Within r2SCAN+rVV10, the Pb3O4(100)/SrTiO3(110) interface is found to have a work of separation of 1.07 J/m², a shortest distance across of 1.97 Å and an interface dipole of 0.0904 eV.
Within r2SCAN+rVV10, the rhombohedral MoS2(0001)/CaB2O4(001) interface is found to have a work of separation of 0.288 J/m², a shortest distance across of 3.00 Å and an interface dipole of -0.104 eV.